DFT results

According to r²SCAN, trigonal YAg₂ScO₄ (space group P3̄m1) (for T = 300 K) has a lattice thermal conductivity (kL) of 10 W/(m·K), a κ_lat without phonon-isotope scattering of 10 W/(m·K), a κL at 100 nm grain size of 6.8 W/(m·K), a thermal diffusivity due to phonons of 4.6 mm²/s, a constant-volume volumetric heat capacity ρc_v of 2.25 MJ/(m³ K) and a heat-capacity-weighted phonon–phonon linewidth in per cent of frequency of 2.9.
At the r²SCAN level, tetragonal EuHBr (europium hydride bromide) (space group P4/nmm) (for T = 300 K) shows a κL,a of 3.6 W/(m·K), a lattice thermal conductivity κl in the b direction of 3.6 W/(m·K) and a phonon thermal conductivity parallel to c of 1.7 W/(m·K).
At the r2SCAN+rVV10 level, NbOI2 (space group C2) (at 300 K) shows a lattice thermal conductivity (kL) of 10 W/(m·K), a κ_lat without phonon-isotope scattering of 10 W/(m·K), a κL at 100 nm grain size of 7.1 W/(m·K), a thermal diffusivity due to phonons of 7.3 mm²/s, a constant-volume volumetric heat capacity ρc_v of 1.38 MJ/(m³ K) and a heat-capacity-weighted phonon–phonon linewidth in per cent of frequency of 1.3.
According to r2SCAN+U, monoclinic Zn₂Ni₃O₈ (space group C2/m) (for T = 300 K) has a κL,a of 13 W/(m·K), a lattice thermal conductivity κl in the b direction of 18 W/(m·K) and a phonon thermal conductivity parallel to c of 22 W/(m·K).
At the r2SCAN+rVV10 level, hexagonal Rb₃Rh₂Br₉ (space group P6₃/mmc) (for T = 300 K) shows a κL,a of 0.35 W/(m·K), a lattice thermal conductivity κl in the b direction of 0.35 W/(m·K) and a phonon thermal conductivity parallel to c of 0.38 W/(m·K).
At the r²SCAN level, Be3P2 (space group P42/nmc) (at 600 K) shows a κL,a of 8.5 W/(m·K), a lattice thermal conductivity κl in the b direction of 8.5 W/(m·K) and a phonon thermal conductivity parallel to c of 6.5 W/(m·K).
At the r²SCAN level, monoclinic LaAuO₃ (space group P2₁/m) (for T = 300 K) shows a κL,a of 8.0 W/(m·K), a lattice thermal conductivity κl in the b direction of 14 W/(m·K) and a phonon thermal conductivity parallel to c of 10 W/(m·K).
According to r²SCAN, tetragonal NaPrO₂ (space group I4₁/amd) (for T = 300 K) has a κL,a of 6.4 W/(m·K), a lattice thermal conductivity κl in the b direction of 6.4 W/(m·K) and a phonon thermal conductivity parallel to c of 5.8 W/(m·K).
At the r2SCAN+rVV10 level, tetragonal CuZn₂AlTe₄ (space group I4̄2m) (for T = 300 K) shows a κL,a of 13 W/(m·K), a lattice thermal conductivity κl in the b direction of 13 W/(m·K) and a phonon thermal conductivity parallel to c of 12 W/(m·K).
At the r2SCAN+rVV10 level, CsCeCdSe3 (space group Cmcm) (at 300 K) shows a lattice thermal conductivity (kL) of 1.1 W/(m·K), a κ_lat without phonon-isotope scattering of 1.1 W/(m·K), a κL at 100 nm grain size of 0.93 W/(m·K), a thermal diffusivity due to phonons of 0.92 mm²/s, a constant-volume volumetric heat capacity ρc_v of 1.23 MJ/(m³ K) and a heat-capacity-weighted phonon–phonon linewidth in per cent of frequency of 2.1.
According to r²SCAN, Hf3TiO8 (space group P-1) (at 300 K) has a κL,a of 4.5 W/(m·K), a lattice thermal conductivity κl in the b direction of 4.5 W/(m·K) and a phonon thermal conductivity parallel to c of 4.8 W/(m·K).
At the r2SCAN+rVV10 level, rhombohedral HfS₂ (hafnium disulfide) (space group R3̄m) (for T = 600 K) shows a κL,a of 6.7 W/(m·K), a lattice thermal conductivity κl in the b direction of 6.7 W/(m·K) and a phonon thermal conductivity parallel to c of 0.92 W/(m·K).